## (100) tetragonal RbLiZnO₂ surface (I4̄m2), 5.2 Å film
HISS results
calculated lowest direct bandgap: 2.888 eV

## (112̄0) trigonal MgBeSe₂ surface (P3m1), 11.6 Å film
PBE0@PBE results
calculated lowest direct bandgap: 4.592 eV

## (010) monoclinic InAl₃Sb₄ surface (Cm), 11.1 Å film
LDA results
calculated lowest direct bandgap: 0.892 eV

## (100) monoclinic K₂Sn₃Te₅ surface (C2/m), 13.6 Å film
HISS results
calculated lowest direct bandgap: 0.849 eV

## (100) tetragonal BeCdSn₂As₄ surface (I4̄), 14.5 Å film
HSE06 results
calculated lowest direct bandgap: 1.408 eV

## Sr2ZnPAs (P21/m), (100) surface, 7.0 Å film
HSE06 results
calculated lowest direct bandgap: 1.070 eV

## WMo4S4Se6 (Cm), sheet, 2 layers
HSE06+D3(BJ) results
calculated lowest direct bandgap: 1.873 eV

## (001) triclinic NaSO₄ surface (P1̄), 17.3 Å film
HISS results
calculated lowest direct bandgap: 7.979 eV

## CsCdAs, thin film exposing the (100) face, about 9 Å thick (on the ordered crystal's own axes), with Sb for the outermost As
HISS results
calculated lowest direct bandgap: 1.096 eV

## orthorhombic CsRb₄I₅ (Immm)
HISS+SOC results
calculated lowest direct bandgap: 4.817 eV
orientationally averaged effective hole mass (harmonic average): 1.122 m_e

## orthorhombic NaCa₃Bi₂H (Immm)
LDA results
calculated lowest direct bandgap: 1.196 eV

## BeCdO2 (I-42d), (110) surface, 9.8 Å film
HSE03 results
calculated lowest direct bandgap: 3.061 eV

## Fr5AuBr4 (I4/mmm), (100) surface, 5.2 Å film
HSE06 results
calculated lowest direct bandgap: 3.753 eV

## (0001) rhombohedral InSnBr₃ surface (R3̄), 14.2 Å film
WC results
calculated lowest direct bandgap: 2.305 eV

## (101) tetragonal Rb₄SSe surface (P4/mmm), 4.5 Å film
PBEsol results
calculated lowest direct bandgap: 1.760 eV

## trigonal Cd₆Se₅Te (P31m)
HSE06 results
calculated lowest direct bandgap: 1.498 eV

## Be2HgZnS4 (Cm), (010) surface, 3.7 Å film
HSEsol results
calculated lowest direct bandgap: 4.028 eV

## (101̄1) trigonal RaAs₂O₆ surface (P3̄1m), 10.4 Å film
HSE06 results
calculated lowest direct bandgap: 4.848 eV

## cubic dipotassium hexafluoronickelate (Fm3̄m)
r2SCAN+rVV10 results
calculated lowest direct bandgap: 2.473 eV

## (112̄0) rhombohedral InSbSnS surface (R3m), 9.5 Å film
HSE06 results
calculated lowest direct bandgap: 1.209 eV

## (110) monoclinic Ca₃Al₂Ge₄ surface (C2/m), 3.8 Å film
HSE06 results
calculated lowest direct bandgap: 0.601 eV

## (001) monoclinic RhTaO₄ surface (P2/c), 7.7 Å film
HSE12s results
calculated lowest direct bandgap: 2.588 eV

## (112̄0) trigonal RbTlS surface (P3m1), 10.7 Å film
PBEsol results
calculated lowest direct bandgap: 1.634 eV

## (001) orthorhombic KAs surface (P2₁2₁2₁), 5.8 Å film
r2SCAN results
calculated lowest direct bandgap: 1.238 eV